Calculations on a Bi_i center in Sm3Au3Bi4 [I-43d] (in the growth that favours it most) with r2SCAN+rVV10 with HSE06 band edges yield a defect formation enthalpy with the Fermi energy at midgap of 2.87 eV.
Calculations on the (10-11) surface of 6H-BaRuO3 [P63/mmc] (ending in Ru over BaO and, on the other side, ending in BaO over Ba2O6) with DFT (r2SCAN) yield a surface energy γ̄ (mean of top and bottom surfaces) of 1.08 J m-2 and a mean tensile surface stress averaged over in-plane directions of -0.1 N/m.
With r2SCAN with HSE06 band edges, we obtain for a Zn_Cu center in enargite-type copper thiophosphate (site 2a at 0 0.15 0) a (+/0) thermodynamic transition level above the valence band edge of 1.69 eV, a (+/0) thermodynamic transition level below the conduction band edge of 0.55 eV, a (0/−) thermodynamic transition level above the valence band edge of 1.82 eV and a (0/−) thermodynamic transition level below the conduction band edge of 0.43 eV.
Calculations on a Se_S center in strontium disulfide (SrS2) [I4/mcm] with r2SCAN with HSE06 band edges yield a (0/−) thermodynamic transition level above the valence band edge of 1.96 eV, a (0/−) thermodynamic transition level below the conduction band edge of 0.39 eV, a (−/2−) thermodynamic transition level above the valence band edge of 2.27 eV and a (−/2−) thermodynamic transition level below the conduction band edge of 0.08 eV.